When LuOI (P4/nmm) (+2% biaxial strain in the (001) plane, other dimensions held) is calculated with PBE+D3(BJ), the mean nearest-neighbor separation is 2.604 angstrom, the minimum distance from I to its nearest neighbors is 3.355 angstrom and the longest center-to-vertex distance in the I coordination polyhedron is 4.260 angstrom.
When a sheet of TaSnS4 (on the lattice of TaSnSe4) is calculated with DFT (PBEsol), the mean nearest-neighbor separation is 2.507 angstrom, the thickness between the outermost atoms is 3.026 angstrom and the average nearest-neighbor distance at the 3-coordinate S site is 2.549 angstrom.
We ran DFT (PBEsol) on NbCoAl2 (I-4m2) and found that its crystallographic density Dx is 6.037 g/cm3, its mean nearest-neighbor separation is 2.692 angstrom, its a is 3.807 angstrom, its c-axis length is 7.811 angstrom and its average nearest-neighbor distance at the 12-coordinate Co site is 2.715 angstrom.
When HfZr2N3 (P21/m) is calculated with PBE+rVV10L, the average DOS within approximately ±0.4 eV of the Fermi level is 0.311 states/eV per atom.
When Pd2NiSi6 (Immm) (on the lattice of Co2NiSi6) is calculated with DFT-LDA, the average DOS within approximately ±0.2 eV of the Fermi level is 0.269 states/eV per atom.
We ran rVV10 on Ge2BiGaTe5 (P3m1) and found that its crystallographic density Dx is 6.423 g/cm3, its mean nearest-neighbor separation is 2.983 angstrom, its a is 4.303 angstrom, its c-axis length is 17.12 angstrom and its average nearest-neighbor distance at the 6-coordinate Bi site is 3.196 angstrom.
We ran MACE-MPA-0 (machine-learned potential) on CaZn5O6 (P3m1) and found that its V/N is 13.3 A^3/atom.
When GaAs (F-43m) is measured, the band gap is 1.42 eV (298 K, direct). We ran HSE06@PBE on zinc-blende GaAs and found that its calculated minimum direct band gap is 1.242 eV.
When Mg3S2Se (Cm) is calculated with SCAN, the electron effective mass m* is 0.26 m₀.
We ran optB86b-vdW on MnNiH4 (P4/mmm) (remark: doubtful: a reported test of magnetic order or of stability may not show what is said of it) and found that its spin polarization P close to the Fermi level is -47.53 % and its maximum spin magnetic moment on a single atom is 2.497 Bohr magnetons.
We ran r2SCAN meta-GGA on Li6CdCl8 (Fm-3m) and found that its calculated electronic band gap is 4.90 eV.
We ran DFT-LDA on ordered PbSe0.25Te0.75 (R-3m) (under biaxial strain of +1.2% in the (0001) plane) and found that its E(ε) − E(0) is 1.860 meV per atom and its half-trace of the in-plane stress tensor (compression negative) is 0.802 GPa.